DFT results

| crystal | symmetry | method | remark | relative energy taking the P-4m2 atomic ordering with 44% unlike-species pairs as zero [meV/atom] |
|---|---|---|---|---|
| Al2Ga4P3Sb3 | Pmm2 | PBE+D3(BJ) | doubtful: it includes the strain energy of another functional's geometry | -0.168 |